Computed values

According to rev-vdW-DF2, a sheet of TaPtSe2Te2 (Pm) (2 layers) (remark: doubtful: the average over energy may be far from the value at the Fermi level itself, and can even change the other way) has an electronic density of states near the Fermi level (within about 0.2 eV) of 0.566 states/eV per atom.